Computed values

Calculations on Ir₄TiLa₂Ge₃ (No. 115) with DFT (PBEsol) yield an electronic density of states near the Fermi level (within about 0.4 eV) of 0.659 states/eV per atom.
Calculations on a neutral platinum vacancy (7-fold site) in PdPt₈Ca₂Sr (No. 12) (simulation box of 36 atoms) with optB88-vdW yield an electronic density of states near the Fermi level (within about 0.4 eV) of 0.616 states/eV per atom.
Calculations on a neutral Co vacancy (8-fold site) in TiIr2Co3Al2 (P-4m2) (32-atom cell) with DFT (PBEsol) yield an electronic density of states near the Fermi level (within about 0.4 eV) of 0.658 states/eV per atom, a spin polarization near the Fermi level of -37.45 %, a net spin magnetisation per cell of 10.33 Bohr magnetons and a maximum site-projected spin moment of 1.619 Bohr magnetons.
With DFT (r2SCAN), we obtain for a neutral In vacancy (10-fold site) in In10Sn4Bi (I4/m) (30-atom cell) (remark: doubtful) an electronic density of states near the Fermi level (within about 0.4 eV) of 0.374 states/eV per atom.
With SCAN+rVV10, we obtain for a neutral Ta vacancy in Hf2TiTaN (P4/mmm) (40-atom cell) an electronic density of states near the Fermi level (within about 0.4 eV) of 0.710 states/eV per atom.
With HISS, we obtain for a silver substitutional on aluminum in AlB₂ (No. 191) (1-in-24 replacement) an electronic density of states near the Fermi level (within about 0.4 eV) of 0.103 states/eV per atom.
With DFT (PBEsol), we obtain for NiCu₄ (No. 87) an electronic density of states near the Fermi level (within about 0.4 eV) of 0.506 states/eV per atom, a G_H of 67.36 GPa, an isotropic Young's modulus in the Voigt–Reuss–Hill (VRH) scheme of 179.8 GPa, a C11 of 253.4 GPa, a C12 of 133.5 GPa and a C13 of 157.0 GPa.
Calculations on a bismuth substitutional on titanium in MoSi2-type PdTi₂ (25% Bi substitution) with DFT (PBEsol) yield an electronic density of states near the Fermi level (within about 0.4 eV) of 0.978 states/eV per atom.
Calculations on a tin substitutional on antimony (next to 3 Ag) in AuAgBa₂Sb₂ (No. 187) (1-in-8 replacement) with DFT (r2SCAN) yield an electronic density of states near the Fermi level (within about 0.4 eV) of 0.236 states/eV per atom.
With r²SCAN+rVV10, we obtain for neutral nickel on the tungsten site in NiRuMoW (No. 47) (simulation box of 32 atoms) an electronic density of states near the Fermi level (within about 0.4 eV) of 0.669 states/eV per atom.
With DFT (PBEsol), we obtain for Cu₅Rh₂ (No. 15) an electronic density of states near the Fermi level (within about 0.4 eV) of 0.973 states/eV per atom, a G_H of 58.23 GPa, an isotropic Young's modulus in the Voigt–Reuss–Hill (VRH) scheme of 159.0 GPa, a polycrystalline Poisson's ratio ν (Hill average) of 0.365, a longitudinal sound speed in the polycrystalline material of 5.168 km/s and a polycrystalline shear wave velocity of 2.382 km/s.
Calculations on neutral magnesium on the copper site in Cu₂RhMg₃ (No. 164) (simulation box of 36 atoms) with r²SCAN+D3(BJ)-ATM yield an electronic density of states near the Fermi level (within about 0.4 eV) of 0.391 states/eV per atom.